Calculated properties

r2SCAN gives La3Rh2Ag2Si4 (space group Immm, orthorhombic) an interband part of Im ε(ω) at a photon energy of 0.5 eV of 52, an interband part of Im ε(ω) at a photon energy of 0.75 eV of 27, an interband part of Im ε(ω) at a photon energy of 1 eV of 27, an interband part of Im ε(ω) at a photon energy of 1.25 eV of 19, an interband part of Im ε(ω) at a photon energy of 1.5 eV of 15 and an interband part of Im ε(ω) at a photon energy of 2 eV of 13.
r2SCAN gives ZnGeAsP (space group R3m, rhombohedral) an interband part of Im ε(ω) at a photon energy of 3 eV of 7.9 and an interband part of Im ε(ω) at a photon energy of 5 eV of 17.
r2SCAN+rVV10 predicts that Ag2MgAsSe4 (space group I-4) has an interband part of Im ε(ω) at a photon energy of 3 eV of 7.2 and an interband part of Im ε(ω) at a photon energy of 5 eV of 5.8.
r2SCAN+rVV10 predicts that AgSb2 (space group P-3m1, trigonal) has an interband part of Im ε(ω) at a photon energy of 3 eV of 10 and an interband part of Im ε(ω) at a photon energy of 5 eV of 2.9.